First-principles data

DFT (PBEsol) run on cubic Ir in No. 225, ledge along [1-12] on the (110)-oriented surface, obtained from the unreconstructed stepped (7 5 -1) surface with single-layer steps and 6.6 Å terraces finished: lowering of the step energy by relaxation (per period) = 82 meV, number of missing neighbours per period (within 3.25 Å, beyond the terraces') = 1, step period = 4.70 Å, step height = 1.36 Å